Pb(AsF6)F [P-1], (-131) surface, ending in half a plane of F over half a plane of As2F10, 2 F, Pb, Pb, half a plane of F and As2F10 | r2SCAN+rVV10 | surface formation energy 0.33 J/m2
CuNb13O33 [C2/m], interstitial Cu | HSE (remark: By its imaginary polar vibration the perfect crystal would distort at 0 K, and these numbers are for the undistorted form) | transition level ε(3+/2+) measured from the VBM 0.27 eV | transition level ε(3+/2+) measured down from the CBM 1.71 eV